Computed values

r2SCAN gives K3Mn4O8 (C2/m) a magnetic moment of 0.47 μB per atom.

PBEsol predicts that MnFe4Al3 (#123) (remark: the magnetic order is undecided) has a magnetic moment of 0.12 μB per atom.

r2SCAN predicts that VF3 (#136) has a magnetic moment of 0.00 μB per atom.

PBE predicts that Li2CaHfF8 (I-4) has a magnetic moment of 0.00 μB per atom.

r2SCAN gives GaAsO4 (#109) a magnetic moment of 0.00 μB per atom.

r2SCAN predicts that LuCoBe (#62) has a magnetic moment of 0.00 μB per atom.

r²SCAN+rVV10 predicts that GdIBr (P-3m1) has a magnetic moment of 0.00 μB per atom.

r²SCAN+rVV10 predicts that K2Mn3O4 (Ibam) has a magnetic moment of 0.00 μB per atom.

PBE predicts that SrCaNH (#216) has a magnetic moment of 0.00 μB per atom.

r2SCAN predicts that AgCuF5 (P-1) has a magnetic moment of 0.00 μB per atom.

r2SCAN gives La2MnNbO6 (P21/c) a magnetic moment of 0.40 μB per atom.

PBE predicts that NiCoGeO4 (#74) has a magnetic moment of 0.00 μB per atom.

PBE gives RhPd7 (#225) a magnetic moment of 0.00 μB per atom.

HSE06 predicts that NaO3 (#44) has a magnetic moment of 0.00 μB per atom.

r2SCAN predicts that TaW5B2H (#38) has a magnetic moment of 0.00 μB per atom.

r2SCAN predicts that Li2Ti3O6 (#2) has a magnetic moment of 0.00 μB per atom.

r²SCAN+rVV10 predicts that Fr2CsYBr6 (Fm-3m) has a magnetic moment of 0.00 μB per atom.

r2SCAN gives KRhF4 (Cmcm) a magnetic moment of 0.00 μB per atom.

r2SCAN predicts that Ra2Sn (Pnma) has a magnetic moment of 0.00 μB per atom.

PBE predicts that Cr2(CN2)3 (#12) has a magnetic moment of 0.00 μB per atom.

r2SCAN predicts that ordered Mg0.5Cd0.5Te (#160) has a magnetic moment of 0.00 μB per atom.

r2SCAN gives Ba2CuTcO5 (#47) a magnetic moment of 0.00 μB per atom.

PBE gives VMn2B2C (Cmmm) a magnetic moment of 0.00 μB per atom.

PBE predicts that Li6Mn4Sb5 (#82) has a magnetic moment of 0.00 μB per atom.

r2SCAN gives Cs2CaNiCl6 (#187) a magnetic moment of 0.00 μB per atom.

r²SCAN+rVV10 gives Sr2V3O9 (#4) a magnetic moment of 0.00 μB per atom.

r2SCAN gives LiMgPt2 (#139) a magnetic moment of 0.00 μB per atom.

r2SCAN predicts that LaTiOsO6 (#10) has a magnetic moment of 0.00 μB per atom.

r2SCAN predicts that CeIrGe (#62) has a magnetic moment of 0.28 μB per atom.

r2SCAN predicts that Rb2PdI6 (Fm-3m) has a magnetic moment of 0.00 μB per atom.

PBE gives Re3As7 (Im-3m) a magnetic moment of 0.00 μB per atom.

r2SCAN predicts that LiMgNiIn (#216) has a magnetic moment of 0.00 μB per atom.